Computed values

crystal; symmetry; system; method; remark; result
InGaZnO4 (amorphous, low density, 5.24 g/cm³); -; "O atom (neighbours Ga at 1.84 Å (which has 4 O), Ga at 1.89 Å (3 O), Zn at 1.99 Å (4 O); 2.87 Å from the defect) at an O vacancy (charge +1; the missing O was bonded to 2 Ga and 1 Zn; nearest metals Ga at 1.7 Å, Ga at 1.8 Å, Zn at 3.3 Å, Ga at 3.9 Å and In at 3.9 Å)"; LAK on r2SCAN geometries; "not checked against measurements; a learned potential made the glass; this form is never the stable one in HSE06"; "isotropic ¹⁷O hyperfine coupling -73.5 MHz; principal ¹⁷O hyperfine value (smallest in size) -65.2 MHz; principal ¹⁷O hyperfine value (middle in size) -65.4 MHz; principal ¹⁷O hyperfine value (largest in size) -90.1 MHz"
hydrogen-terminated silicon (111) with one Si-H bond per top-layer atom; -; etch step (*Si)GeHF2 + HCl(g) → *SiH + GeHClF2(g) (HCl breaking the last Ge-Si back bond), 1.15 nm² supercell; HSE06-D3(BJ)//r2SCAN+rVV10; not checked against measurements; "adsorption energy before reaction (negative if bound) -0.29 eV; reaction energy (from the separated reactants to the separated products) -0.01 eV; reaction energy (from the separated reactants to the adsorbed products, before desorption) -0.26 eV; desorption energy of the gaseous product 0.25 eV"
gas-phase reaction GaH2(SiH3) → GaH + SiH4; -; -; ωB97M(2)//PBE0-D3(BJ); not checked against measurements; reaction enthalpy at 298 K 70.3 kJ/mol
[Pb(HPO4)(H2O)3](aq); -; "distorted pyramidal, with the ion at the apex, singlet, ligand bound by 1 phosphoryl O, protonated at phosphoryl O; ligand, in any protonation state: phosphate"; B3LYP-D4/C-PCM with no outer waters; -; highest harmonic wavenumber 3803 cm-1
magnesium and titanium co-doped AlN, rocksalt phase, at 8.33% and 8.33% of the cation sites, respectively; -; σ = 0, single SQS configuration, Al40Mg4Ti4N48; DFT-LDA; not checked against measurements; lattice constant a 4.050 Å
ScAl7N8; Cm; interstitial Ni, an ordered alloy, in the growth that favours it most, with chemical potentials relative to the elements of 0 eV for Ni; r2SCAN with HSE06 band edges; "a lower state may be missing; an unsure finite-size correction; not checked against measurements"; formation energy with Fermi level at valence band top (charge +3) -1.01 eV
monoclinic hafnium(IV) oxide; -; B(i), charge -2, spin 1/2, about C1 symmetry, nucleus: O with 3 Hf at 2.02 to 2.13 Å, 2.68 Å from the atom with the most spin; r2SCAN on HSE06 geometries; "this charge is never the stable one; in a test radical the isotropic part was over 25% off the all-electron value"; "isotropic ¹⁷O hyperfine coupling a -14.8 MHz; axial ¹⁷O hyperfine coupling b (A∥ = a + 2b) -4.66 MHz"
HfO2, tetragonal, S.G. P42/nmc, cation sites 3.12% Lu and 3.12% Nb; -; σ = 0, single SQS configuration, Hf30LuNbO64; HSE06 hybrid DFT; the same calculation in r2SCAN+rVV10 missed its lab check; "mean static permittivity (at fixed strain) 74.8; lowest principal static permittivity (at fixed strain) 18.0; middle principal static permittivity (at fixed strain) 96.1; highest principal static permittivity (at fixed strain) 110.3"
Hf on Zr's site in free-standing monolayer 1T-ZrSe2; -; -; rev-vdW-DF2; -; most stable charge with Fermi level in mid gap 0.00 e
gas-phase dissociative ionization e⁻ + Rh(NMe2)3 → Rh(NMe2)2 + NMe2⁺ + 2 e⁻; -; -; PBE0-D3(BJ)//ωB97X-D3(BJ); "not checked against measurements; a ground state's spin is unsure; the ion is taken intact, though it has a lower isomer"; thermochemical threshold energy at 0 K 11.08 eV
amorphous In-Ga-Zn oxide (In:Ga:Zn = 2:2:1); -; O atom (neighbours Ga at 1.81 Å (which has 4 O), Zn at 1.91 Å (4 O), In at 2.11 Å (6 O)), defect-free, quenched sample 3, 1 eV broadening, energy scale calibrated to ZnO's measured peak; r2SCAN with a full core hole; "such values missed their lab check; a learned potential made the glass"; "onset of the O K-edge absorption (where the cross-section reaches 0.25 Mb) 532.18 eV; centroid of the O K-edge absorption (over 528 to 548 eV) 538.76 eV; peak energy of the O K-edge absorption (1st of 3 peaks) 533.8 eV; peak energy of the O K-edge absorption (2nd of 3 peaks) 538.3 eV; peak energy of the O K-edge absorption (3rd of 3 peaks) 541.1 eV"
La-doped, O-deficient tetragonal Hf0.5Zr0.5O2 (P42/nmc) with La on 6.25% of cation sites and compensating vacancies on 1.56% of O sites; -; σ = 0, single SQS configuration, Hf15Zr15La2O63; r2SCAN+rVV10; "not checked against measurements; the tetragonal cell is distorted, and is tetragonal only on average; the atoms moved further after the cell was relaxed, which leaves some stress"; mean optical permittivity 4.88
hexagonal lanthanum sesquioxide; No. 164; Ge(La), lowest-energy configuration for each charge state; HSE06 hybrid DFT; not checked against measurements; "transition level above valence band (-1/-3) 4.55 eV; pressure coefficient of the transition level's height above the valence band (-1/-3) 35 meV/GPa; pressure coefficient of the transition level's depth below the conduction band (-1/-3) -30 meV/GPa"
aqueous oxidation of the Si-H bond of SiH-H on an edge of a ten-atom cage cut from silicon and capped with H, as on a (100) face (a cluster model of silicon) by H2O2; -; explicit solvation by 3 further H2O, 1 mol/L etchant, a pathway other than the lowest identified, oxidation proceeding in one step; LC-ωPBE-D3(BJ)/SMD//B3LYP-D4; this method missed its lab check; Gibbs energy barrier at 25 °C (largest rise from the reactants or any minimum reached first) 200.4 kJ/mol
Mo; Im-3m; Rh migration by the vacancy mechanism, on Mo's site, paired with a vacancy of Mo; r2SCAN meta-GGA; -; "Bader charge of Rh (at the transition state) -1.01 e; magnetic moment of Rh (at the transition state) 0.0 μB; relaxation volume (at the transition state) -8.1 Å³; shortest Rh-Mo distance (at the transition state) 2.65 Å"
InAl7N8; Cm; Gd on In's site, an ordered alloy; HSE06 hybrid DFT; -; "highest stable charge 1 e; lowest stable charge 0.00 e"